Compound & Space group & System & Method & Surface formation energy [J/m2] \\
\hline
Ti2TaB4 & Imm2, no. 44 & (107) face & r²SCAN & 3.4 \\